Calculated properties

compound	symmetry	case	method	remark	result
ZrTiO4	Cmmm	-	DFT (PBEsol)	-	hole mass (harmonic mean over directions) 1.952 m_e
ordered In$_{0.75}$Ga$_{0.25}$Te	P3m1	-3% biaxial strain in the (0001) plane, other dimensions held	TASK	-	hole mass (harmonic mean over directions) 0.283 m_e
Ga1 O3 Sc1	R3c	-1.6% uniaxial strain along [11-20]	DFT (PBE)	doubtful	hole mass (harmonic mean over directions) 1.855 m_e
h-BN	P63/mmc	+2% biaxial strain in the (0001) plane	GFN1-xTB (tight binding)	doubtful	hole mass (harmonic mean over directions) 1.297 m_e
ordered In$_{0.25}$Ga$_{0.75}$Te$_{0.25}$Se$_{0.75}$	P3m1	-	r2SCAN+D4	-	hole mass (harmonic mean over directions) 0.212 m_e
ordered Ga$_{1.5}$Al$_{0.5}$O$_3$	Cm	+1.5% shear strain between [100] and [010]	DFT (PBEsol)	-	hole mass (harmonic mean over directions) 2.931 m_e; energy relative to the unstrained cell 0.652 meV/atom; shear stress 1.380 GPa
ordered InGa$_{0.5}$Al$_{0.5}$O$_3$	P$\bar{6}$m2	+3% biaxial strain in the (11-20) plane, other dimensions held	DFT (PBE)	doubtful	hole mass (harmonic mean over directions) 2.034 m_e; energy relative to the unstrained cell 23.00 meV/atom
ordered W$_{0.75}$Mo$_{0.25}$Se$_2$	P$\bar{6}$m2	at 8 GPa	GFN1-xTB (tight binding)	-	hole mass (harmonic mean over directions) 0.369 m_e
α-LiSiNO	-	-2.4% uniaxial strain along [010]	DFT (PBE)	-	hole mass (harmonic mean over directions) 2.261 m_e; energy relative to the unstrained cell 2.867 meV/atom; uniaxial stress, positive in tension -3.834 GPa
Ba2 Hf2 O5 S1	I4/mmm	-0.75% uniaxial strain along [110]	DFT (PBE)	-	hole mass (harmonic mean over directions) 0.506 m_e; energy relative to the unstrained cell 0.738 meV/atom; uniaxial stress, positive in tension -1.813 GPa
ordered Sn$_{0.25}$Si$_{0.75}$O$_2$	P$\bar{4}$m2	-	LAK	doubtful	hole mass (harmonic mean over directions) 2.322 m_e
ordered K$_{0.5}$Li$_{0.5}$TaO$_3$	Pmm2	-	r2SCAN+rVV10	doubtful	hole mass (harmonic mean over directions) 1.653 m_e
Ba2SnTiO6	P4/mmm	-	MS2	-	hole mass (harmonic mean over directions) 1.440 m_e
Ge2 S5 Sb2	P$\bar{3}$m1	-	r2SCAN+rVV10	-	hole mass (harmonic mean over directions) 0.303 m_e
Y2ScAlN4	R-3m	-	DFT (PBE)	-	hole mass (harmonic mean over directions) 0.409 m_e; shear modulus (Hill average) 103.0 GPa; Young's modulus (Hill average) 259.4 GPa; elastic constant C11 325.2 GPa; elastic constant C12 122.8 GPa
ordered MoS$_{0.25}$Se$_{1.75}$	P3m1	-	DFT (PBE)	-	hole mass (harmonic mean over directions) 1.053 m_e